Computed values

Within HSE, interstitial H near the interface of amorphous Al2O3 on β-Ga2O3(-201) (4.2 Å into the amorphous Al2O3 from interface 2, bonded to 1 O at charge +1, bonded to 2 Al at charge -1) (remark: one site in one model; one charge is only metastable; its depth differs with its charge; this method missed its lab check) is found to have a (+1/-1) trap energy level above the β-Ga2O3 valence band (ET − EV) of 4.94 eV, a transition level below conduction band of β-Ga2O3 (+1/-1) of -0.74 eV, a defect level (+1/-1) above EV of a-Al2O3 of 4.22 eV and a (+1/-1) charge transition level below the CBM of amorphous Al2O3 of 1.22 eV.